DFT results

According to rev-vdW-DF2, solid Mo(iPr-guan)(NtBu)2Cl (molecular crystal, space group C2/c, 4 formula units per primitive cell, hypothetical packing copied from the W analogue) has a mean Mo-Cl bond length of 2.400 Å, a mean Mo-N bond length of 1.959 Å, a min. intermol. Cl-H dist. of 2.62 Å, a minimum intermolecular H–H distance of 2.18 Å and a min. intermol. C-H dist. of 2.83 Å.